{"formula": "Sc4CS3", "sg": "R-3m", "xc": "PBEsol", "bulk resistivity at room temperature [μΩ-cm]": 29.6}